First-principles data

ordered Ga0.25Al0.75P (P-43m, #215), Co interstitial (Co_i), an ordered alloy, with the pure elements as reservoirs by rev-vdW-DF2 with HSE06 band edges (remark: a lower state may be missing; not checked against measurements) -> formation energy (EF = Eg/2) 1.91 eV, thermodynamically stable charge state at EF = E_VBM + Eg/2 1 e
luzonite Ga0.75Al0.25As (P-43m, #215), Na on the Al site (Na_Al), an ordered alloy, with the pure elements as reservoirs by rev-vdW-DF2 with HSE06 band edges (remark: not checked against measurements) -> formation energy (EF = Eg/2) 2.43 eV, thermodynamically stable charge state at EF = E_VBM + Eg/2 -2 e